| crystal | symmetry | case | theory | near-Fermi-level density of states (DOS, window half-width ≈ 0.4 eV) [states/eV per atom] |
|---|---|---|---|---|
| NiCu2Zn3 | P-3m1 | neutral copper antisite on the zinc site (next to 7 Cu and 1 Ni), 36-atom simulation cell | r2SCAN-L | 0.356 |
| CaMg5Sc4 | P4/mmm | neutral calcium antisite on the magnesium site (site 3 of 3), 40-atom simulation cell | LDA | 1.128 |